According to HSE, a nitrogen dopant on an oxygen site (NO) in alpha-quartz silica (P3221) (ground-state structure at each charge state q) (remark: the supercell may bias an open shell's anisotropy; not checked against measurements) has a change in formation energy at a hydrostatic volume change of -1.5% (charge +1, Fermi level at the valence band top) of 13 meV, a change in formation energy at a hydrostatic volume change of +1.5% (charge +1, Fermi level at the valence band top) of -9 meV, a change in formation energy at -2% biaxial strain in the (001) plane (charge +1, Fermi level at the valence band top) of 15 meV, a change in formation energy at +2% biaxial strain in the (001) plane (charge +1, Fermi level at the valence band top) of 0 meV, a change in formation energy at -1% strain under uniaxial stress along [100] in the most favourable orientation (charge +1, Fermi level at the valence band top) of -4 meV and a change in formation energy at +1% strain under uniaxial stress along [100] in the most favourable orientation (charge +1, Fermi level at the valence band top) of -3 meV.
According to optB88-vdW//r²SCAN+rVV10, the reaction SnCl4 → SnCl3* + Cl* (opening one of the surface's Si-Si bonds) on Si(110), with one H on each top Si atom (1.25 nm² cell) (remark: r2SCAN+rVV10 missed its lab check on barriers; a lower path may exist) has an activation barrier (from the adsorbed state) of 2.04 eV and a transition-state energy (relative to the separated reactants) of 1.57 eV.
At the r²SCAN on HSE06 geometries level, a tungsten dopant on a hafnium site (WHf) in monoclinic hafnia (P21/c) (charge 0, spin 1, about C1 symmetry, nucleus: Hf with 7 O at 2.04 to 2.25 Å, 3.4 Å from the atom with the most spin) shows a net spin on the atom (in its Voronoi cell) of 0.005 electrons.
According to r²SCAN-D4/SMD//B3LYP-D4, Ga-As bond breaking by OH⁻(aq) in GaAs modeled as a Ga(OH)2(H2O)-AsH2 cluster (reactants plus 6 explicit H2O, etchant conc. 1 M, hydrolysis route) (remark: this method missed its lab check; the change with temperature is unreliable; rough, as its top isn't a saddle; the metal has fewer neighbors than in many solids, so may react far more easily than its film; the metal may hold too few waters; ωB97M-V's barriers on metals are below measured ones) has a log10 of the Eyring rate per bond in s⁻¹ (80 °C, 1 mol/L of etchant) of 2.1.
According to LAK on r²SCAN geometries, an In atom (bonded to 6 O; 3.15 Å from the defect) at an O vacancy holding one H (charge -1; as H on metal; the missing O was bonded to 1 In, 1 Ga and 2 Zn; nearest metals In at 1.7 Å, In at 2.1 Å, Zn at 2.2 Å, Ga at 2.7 Å and Zn at 3.2 Å) in amorphous mixed oxide of indium, gallium and zinc in the atomic proportions 1:1:2 (remark: such values missed their lab check, which had only other elements; a learned potential made the glass; metals trap two of the electrons, and in HSE06 such forms are almost never as stable as charge +1; includes a lasting rearrangement of the glass) has a quadrupole coupling C_Q of ¹¹⁵In of -267 MHz.
At the vdW-DF2 level, hexafluorobutadiene adsorbed on bare Rh(111) (molecular adsorption, coverage 1.01 nm⁻²) shows a shortest bond from adsorbate C to surface Rh of 2.08 Å.
According to r²SCAN+rVV10, an isolated Ru adatom on W(110) whose top layer contains Co at a fraction of 1/4 (remark: not checked against measurements; the program warned about an electronic state; the added element's arrangement is assumed) has a hopping diffusion barrier in the easiest direction of 0.941 eV.
According to rev-vdW-DF2, the reaction Ni(CH2CHCH2)(Cp)* → Ni(Cp)* + CH2CHCH2* on Ni(111) (remark: this method missed its lab check; the path may rise further; only an estimate, as no saddle converged) has an activation barrier from the adsorbed reactant of 0.65 eV and an energy of the transition state relative to the gas-phase reactant of -0.43 eV.
According to transition-state theory on rev-vdW-DF2//r²SCAN+rVV10, the reaction Ru(EtCp)2 → C14H17Ru* + H* (by C-H scission; Ru(EtCp)2 = bis(ethylcyclopentadienyl)ruthenium) at a full inhibitor layer of butanoic acid (bound by nPrCOOH → C4H7O2* + ½ H2; 6.3 per nm²), less one molecule per cell, on Ru(0001) (clean surface) (surface cell area 1.57 nm², p = 10 Pa) (remark: not checked against measurements; an unconfirmed saddle; assumes that the H is carried off; the inhibitors move aside, over an unknown barrier; with estimated vibrations) has a log10 of the net rate per site in s⁻¹, ignoring competing reactions (150 °C) of -22.7, a log10 of the net rate per site in s⁻¹, ignoring competing reactions (250 °C) of -18.7 and a log10 of the net rate per site in s⁻¹, ignoring competing reactions (350 °C) of -15.9.
According to r²SCAN+rVV10, one He atom in non-crystalline Al2O3 (transition-state structure in the ring of 4 Al and 4 O forming one cell's limiting constriction, whose centre lies 1.91 Å from the nearest atom of the undistorted network, shortest contact 2.05 Å from guest He to host O) (remark: a learned potential made the glass) has a Bader charge of He of -0.06 e, a largest displacement of an atom of the glass of 0.15 Å and a strain energy of the glass of 0.19 eV.
According to r²SCAN, an O atom (bonded to 2 In, 1 Ga and 1 Zn; 2.60 Å from the defect) at an O vacancy (charge 0; the missing O was bonded to 1 In, 1 Ga and 2 Zn; nearest metals Zn at 1.6 Å, Ga at 1.8 Å, Zn at 1.8 Å, In at 2.9 Å and Zn at 3.4 Å) in amorphous mixed oxide of indium, gallium and zinc in the atomic proportions 2:1:2 (remark: such values missed their lab check; a learned potential made the glass) has a quadrupole coupling C_Q of ¹⁷O of 1.70 MHz and a field-gradient asymmetry η of 0.76.
At the PBE0-D3(BJ) level, the gas-phase reaction SnCl3I → SnCl2I + Cl shows a Sn-Cl distance to the leaving ligand in the reactant of 2.299 Å, a total Wiberg-Mayer bond order to the leaving ligand of 0.84, a relaxed force constant of the bond that breaks of 241 N/m, a Bader charge on the leaving ligand in the reactant of -0.53 e and an electronic dissociation energy to unrelaxed fragments of 345 kJ/mol.
At the r²SCAN level, the T2-type planar fault (I3) lying on (0001) in titanium (Ti) (P63/mmc) (remark: rough) shows an expansion normal to the fault of 0.09 Å.
According to ωB97X-D3(BJ), gaseous Ta(NtBu)(NH2)3⁺ (doublet, cation of: triamido(tert-butylimido)tantalum) has a zero-point energy of 5.485 eV.
At the r²SCAN+rVV10 level, the band of the N-H stretch of weakly hydrogen-bonded NH bonded to two Si (2 modes per cell) at the reacting site before the step N-H* + SiH2I2 → N-SiH2I* + HI on (0001)-oriented β-Si3N4 with 6.0 NH2 and 6.0 NH surface species per nm² (cell area 1.5 nm²) (remark: not checked against measurements) shows an infrared intensity (per cell, field normal to the surface) of 22 km/mol.
At the r²SCAN+rVV10 with PBEsol's Born charges and ε∞ level, perovskite BaTiO3 with 1 Y for Ti and 1 F for O in 8 formula units (lowest arrangement found, stress-free, space group P1, pseudocubic axes a ≤ b ≤ c, single domain at 0 K and fixed strain) (remark: this method missed its lab check; the cell is polar, so this may be a frozen ferroelectric's response) shows a permittivity between fields of ±1 MV/cm (along a) of 33.6, a polarization induced by 1 MV/cm (along a, in the stiffer sense) of 2.64 μC/cm², an energy density stored at 1 MV/cm (along a, in the stiffer sense) of 1.29 J/cm³, a polarization induced by 1 MV/cm (along a, in the softer sense) of 3.13 μC/cm² and an energy density stored at 1 MV/cm (along a, in the softer sense) of 1.63 J/cm³.